Within r2SCAN, the (11-20) surface of Co2NiCu3 intermetallic in P3m1 (film thickness 6.2 Å) is found to have a surface energy of 2.14 J/m2.